Computed values

| formula | symmetry | functional | theoretical direct band gap [eV] |
|---|---|---|---|
| CaMgS<sub>2</sub> | R-3m, rhombohedral | DFT-HSE06 | 4.681 |